MgAgBi (P4/nmm) / HISS / near-Fermi-level density of states (DOS, window half-width ≈ 0.4 eV) 0.141 states/eV per atom
AuAg2GeSe4 (I-4), Li substituting for Ag (site 2 of 2), 1 in 8 / AM05 / near-Fermi-level density of states (DOS, window half-width ≈ 0.4 eV) 0.502 states/eV per atom
Sb6S4Te5 (Cm), sheet, 1 layer / HSE06+D3(BJ) (remark: doubtful) / VBM depth below vacuum 5.4 eV
Zr2AuAl2 (C2/m) / r2SCAN / enthalpy of formation -0.6 eV per atom
NiTi (P31m) / PBEsol / enthalpy of formation -0.4 eV per atom; vs experiment: NiTi (B2, Pm-3m): formation enthalpy = -67.7 kJ/mol (298.15 K, calorimetry)
BaCuZnAl (R3m), Si incorporated on the Al sublattice, 1/8 substitution / N12 (remark: doubtful: it includes the strain energy of another functional's geometry) / substitution energy E_sub -0.2 eV
Sc3Au2Cu (P4/mmm), (110) surface, 11.7 Å slab / r2SCAN+rVV10+SOC / calculated band gap 0.0 eV
ordered SnS0.25Se1.75, isolated sheet / r2SCAN / a 3.819 Å / cell parameter along the b axis 13.21 Å / thickness d from the bottommost to the topmost atom 3.231 Å